Computed values

With DFT-r2SCAN, we obtain for Ti4CuBi2 (I4/mcm) a ρ of 8.02 g/cm3, a ΔE vs. competing phases of -12 meV atom⁻¹, an E_coh of 4.12 eV/atom and a density of states at the Fermi energy of 0.45 per eV per atom. With DFT-r2SCAN, we obtain for Mg3Cr2S6 (magnesium chromium sulfide) (P-31c) a ρ of 3.15 g/cm3 and an E_coh of 4.05 eV/atom. Calculations on chalcopyrite ZnGeP2 (I-42d) with r2SCAN+rVV10 yield a ρ of 4.21 g/cm3, a ΔE vs. competing phases of -46 meV atom⁻¹ and an E_coh of 3.49 eV/atom. Experimentally, it has a density of 4.17 g/cm³ (chalcopyrite). With DFT-r2SCAN, we obtain for cubic SrTiO3 (Pm-3m) a ρ of 5.11 g/cm3, a ΔE vs. competing phases of -46 meV atom⁻¹ and an E_coh of 6.45 eV/atom. Measurements on it find a density of 5.13 g/cm³ (specific gravity). With DFT-r2SCAN, we obtain for CuBa2GeSi2 (Fmmm) a ρ of 5.02 g/cm3, a ΔE vs. competing phases of 1 meV atom⁻¹, an E_coh of 4.06 eV/atom and a density of states at the Fermi energy of 0.16 per eV per atom. Calculations on Fe12As5 (iron arsenide) (R32) with DFT-r2SCAN yield a ρ of 7.84 g/cm3, a ΔE vs. competing phases of 72 meV atom⁻¹, an E_coh of 4.13 eV/atom and a density of states at the Fermi energy of 0.45 per eV per atom. Calculations on Ni6InPb (P4/mmm) with DFT-r2SCAN yield a ρ of 10.76 g/cm3, a ΔE vs. competing phases of 127 meV atom⁻¹, an E_coh of 4.07 eV/atom and a density of states at the Fermi energy of 0.56 per eV per atom. With DFT-r2SCAN, we obtain for YFeCo intermetallic (Imma) a ρ of 7.00 g/cm3, a ΔE vs. competing phases of 72 meV atom⁻¹, an E_coh of 4.58 eV/atom and a density of states at the Fermi energy of 0.51 per eV per atom. With DFT-r2SCAN, we obtain for PtBe4Al (F-43m) a ρ of 7.24 g/cm3, a ΔE vs. competing phases of 14 meV atom⁻¹, an E_coh of 4.55 eV/atom and a density of states at the Fermi energy of 0.17 per eV per atom. Calculations on CuSbSe (Pmn21) with optB86b-vdW yield a ρ of 6.85 g/cm3, a ΔE vs. competing phases of 50 meV atom⁻¹ and a density of states at the Fermi energy of 0.35 per eV per atom. With DFT-PBEsol, we obtain for YIrAl intermetallic (Pnma) a ρ of 9.12 g/cm3, a ΔE vs. competing phases of -18 meV atom⁻¹ and a density of states at the Fermi energy of 0.59 per eV per atom. Calculations on Li4MgN2 (lithium magnesium nitride) (Immm) with DFT-r2SCAN yield a ρ of 1.38 g/cm3 and an E_coh of 2.92 eV/atom. With DFT-HSE06, we obtain for CrErTeO6 (P-31c) a ρ of 6.80 g/cm3 and a ΔE vs. competing phases of -17 meV atom⁻¹. Calculations on Nb2S (P4/nmm) with DFT-r2SCAN yield a ρ of 6.83 g/cm3, a ΔE vs. competing phases of 28 meV atom⁻¹, an E_coh of 6.04 eV/atom and a density of states at the Fermi energy of 0.70 per eV per atom. Calculations on Ti4Co4Ge7 (titanium cobalt germanide) (I4/mmm) with DFT-r2SCAN yield a ρ of 7.55 g/cm3, a ΔE vs. competing phases of 16 meV atom⁻¹, an E_coh of 4.76 eV/atom and a density of states at the Fermi energy of 0.56 per eV per atom. Calculations on RbSe4 (rubidium selenide) (Pbcm) with r2SCAN+rVV10 yield a ρ of 4.29 g/cm3, a ΔE vs. competing phases of 3 meV atom⁻¹ and an E_coh of 2.82 eV/atom. Calculations on K2PbF4 (potassium lead fluoride) (Pbam) with DFT-r2SCAN yield a ρ of 4.46 g/cm3, a ΔE vs. competing phases of 14 meV atom⁻¹ and an E_coh of 3.91 eV/atom. With DFT-r2SCAN, we obtain for Zr6CoAl2 intermetallic (P-62m) a ρ of 6.04 g/cm3, a ΔE vs. competing phases of 9 meV atom⁻¹, an E_coh of 5.45 eV/atom and a density of states at the Fermi energy of 1.00 per eV per atom. In experiments on it, the density is 6.08 g/cm³ (β1-K2UF6 type, X-ray density, X-ray powder diffraction). Calculations on Na2W2O7 (sodium ditungstate) (Cmc21) with DFT-r2SCAN yield a ρ of 6.32 g/cm3, a ΔE vs. competing phases of 9 meV atom⁻¹ and an E_coh of 5.78 eV/atom. Calculations on LaFe12B6 (lanthanum iron boride) (R-3m) with DFT-r2SCAN yield a ρ of 7.13 g/cm3, a ΔE vs. competing phases of 78 meV atom⁻¹, an E_coh of 5.27 eV/atom and a density of states at the Fermi energy of 0.61 per eV per atom. Calculations on Sc5Te4 (scandium telluride) (I4/m) with DFT-r2SCAN yield a ρ of 4.98 g/cm3, a ΔE vs. competing phases of 53 meV atom⁻¹, an E_coh of 4.40 eV/atom and a density of states at the Fermi energy of 0.74 per eV per atom. With DFT-r2SCAN, we obtain for TlSe-type thallium indium disulfide a ρ of 6.09 g/cm3, a ΔE vs. competing phases of 18 meV atom⁻¹ and an E_coh of 3.28 eV/atom. With DFT-r2SCAN, we obtain for Rb2LiAlF6 (rubidium lithium aluminum fluoride) (Fm-3m) a ρ of 4.02 g/cm3, a ΔE vs. competing phases of 20 meV atom⁻¹ and an E_coh of 4.64 eV/atom. With DFT-r2SCAN, we obtain for Y3Te2 (Pnma) a ρ of 6.04 g/cm3, a ΔE vs. competing phases of -4 meV atom⁻¹, an E_coh of 4.63 eV/atom and a density of states at the Fermi energy of 0.38 per eV per atom.